amorphous SiO2 with 4.1 OH per nm², AlCl3 adsorbed, 1.45 nm² cell / HSE06-D3(BJ)//r2SCAN+rVV10 (remark: not checked against measurements; one patch of a glass that a learned potential made; the reference surface relaxed to a lower form; the slab has a lower form) / non-dissociative adsorption energy (negative if bound) -1.91 eV